First-principles data

compound	space group	method	computed band gap [eV]
Ba4NiOs2O12	R-3m	HSE	0.78
K2Ce3S6	C2/m	HSE	1.37
C7H11N3O2S	P-1	r2SCAN+rVV10	3.42
KUI6	C2/m	HSE	1.71
NaNF	P21/c	HSE	6.30
CoPd2	Pnma	r²SCAN	0.00
Sr2ZnZrS5	Cmc2_1	HSE	1.73
K2InAs2	C2/m	HSE	0.10
LaTe2S	Cmcm	HSE	0.00
NaNpGeO5	C2/c	r²SCAN	1.19
BaAgBi	P6_3/mmc	HSE	0.00
La2PtGa8	P4/mmm	r²SCAN	0.00
BaZnWF7	P21/c	HSE	3.24
BaMgB2O5	C2	r²SCAN	5.03
Rb2KAcF8	I-4m2	HSE	0.00
C12H12Br4O2	C2/c	HSE	4.37